Simulation summary

Compound & Space group & System & Functional & Volume per atom [A^3/atom] \\
\hline
Ba$_2$CoCuN & P4/mmm, #123 & - & r2SCAN meta-GGA & 22.8 \\
ordered VS$_{0.8}$Se$_{1.2}$ & P3m1, #156 & - & r2SCAN+D3(BJ) & 18.6 \\
Na2AlH5 & P4/mmm & +2.4% biaxial strain in the (110) plane & DFT-LDA & 11.6 \\
PtS$_8$SnTi$_2$ & P2/m, #10 & +1% (001) biaxial strain & r2SCAN+D3(BJ) & 20.4 \\